DFT results

formula & symmetry & method & remark & ΔE_mix vs. Immm PbSn2Te3 and Immm PbSn2Se3 [meV per atom] \\
\hline
PbSn2Te2Se & C2 & DFT-HSE06 & doubtful: it includes the strain energy of another functional's geometry & -6.612 \\